Calculated properties

compound, functional, shortest C–Ru bond length between adsorbate and surface [angstrom], shortest O–Ru bond length between adsorbate and surface [angstrom], max. C-C bond length (adsorbate) [angstrom], C–O bond distance in the adsorbate [angstrom]
CH3C(O)C(CH)CH2* on Ru(10-11), rev-vdW-DF2, 2.08, 2.12, 1.51, 1.40